crystal  symmetry  theory  remark  result
FeGa2BiO6  #146  HSE06 hybrid DFT  not the ground state  density 7.531 g/cm^3; average nearest-neighbour interatomic distance 1.984 Å; cell length a 5.271 Å; cell parameter along the c axis 13.76 Å; average of the 6 shortest interatomic distances from the Ga site 2.012 Å
Pt9FeW2  #123  GGA-PBEsol  -  compression modulus 284 GPa